Hf7O16Sr2 (space group R-3, no. 148) by Boltzmann equation in the hybrid HSE06 -> share of the lattice thermal conductivity that is tunnelling between modes at 300 K by the Boltzmann equation in HSE06 11.37 %, ratio of the best direction's lattice thermal conductivity to the worst's at 300 K by the Boltzmann equation in HSE06 1.18, lattice thermal conductivity in its worst direction at 300 K by the Boltzmann equation in HSE06 5.35 W/(m K), mean width of the phonons, as a share of their frequency, in HSE06 at 300 K 2.4 %, mean lattice thermal conductivity in HSE06 at 300 K 5.66 W/(m K)